DFT results

1. (0 1 0)-oriented monoclinic Sc2FeC2 surface (C2/m), 9.2 Å film: HSE (remark: doubtful) electron work function 3.89 eV
2. hcp Y (P63/mmc): HSE03 near-Fermi-level density of states (DOS, window half-width ≈ 0.4 eV) 1.545 states/eV per atom
3. Al2WO6 (P-31m), (11-20) surface, 7.2 Å film: r²SCAN (remark: doubtful: the cell's symmetry or starting geometry may have kept it from a lower structure) electron affinity 5.13 eV
4. cubic Cu7Si (Fm-3m), Ge dopant on a Si site, 1 in 4: GAM (remark: doubtful: it includes the strain energy of another functional's geometry) energy of substitution 0.67 eV
5. triclinic Ga6Al2N3As5 (P1), C dopant on a N site (site 2 of 3), 1 in 6: SevenNet-0 (machine-learned potential) energy of substitution 1.69 eV
6. B4 MgSe: r2SCANh calculated largest eigenvalue gap in the neighborhood of the Fermi level 3.902 eV, calculated energy gap between occupied and unoccupied states 3.902 eV; vs lab value: MgSe (zinc blende, F-43m): band gap = 4.05 eV (300 K)
7. monoclinic ZrSn4S10 (C2/m), sheet, 2 layers: LDA IP 6.68 eV
8. TiNb3Co8 (P3m1), Zr substituting for Nb (next to 12 Co and 4 Nb), 1 in 9: r2SCAN+rVV10 (remark: doubtful: it includes the strain energy of another functional's geometry) energy of substitution -0.16 eV
9. orthorhombic Hf3Nb6Al5Hg (Amm2), middle pair: r²SCAN near-Fermi-level density of states (DOS, window half-width ≈ 0.4 eV) 0.667 states/eV per atom, pair interaction energy E_int (negative values indicate attraction) -0.191 eV
10. monoclinic Sc3GeTe2 (C2/c): r²SCAN near-Fermi-level density of states (DOS, window half-width ≈ 0.4 eV) 0.402 states/eV per atom
11. Bi4Se2S (R-3m), neutral B interstitial, 28-atom cell, from the pure elements: MS1 (remark: doubtful: it includes the strain energy of another functional's geometry) energy of formation 2.59 eV
12. Zr2RhAu6 (C2/m), (001) surface, 6.2 Å film: GGA-PBEsol (remark: doubtful) near-Fermi-level density of states (DOS, window half-width ≈ 0.2 eV) 0.824 states/eV per atom
13. In4AlAs3Sb2 (Cm), (010) surface, 8.7 Å film: HSE12 calculated E_gap 1.74 eV
14. monoclinic Al2Ga2Se3S2 (Cm): GGA-PBEsol heat of formation -0.67 eV/atom
15. cubic FeAl (Pm-3m), Cr dopant on an Al site, 1 in 16: r²SCAN (remark: doubtful) near-Fermi-level density of states (DOS, window half-width ≈ 0.4 eV) 0.599 states/eV per atom, spin polarization near the Fermi level -37.28 %, M_tot per cell 12.05 μB, maximum local spin moment 2.134 μB
16. CsTiSeS2 (P-1), (110) surface, 10.3 Å film: GGA-PBEsol mean distance to the closest neighbouring atom 2.498 Å, slab thickness between the outermost nuclei 9.596 Å, shortest interatomic distance d_min 2.124 Å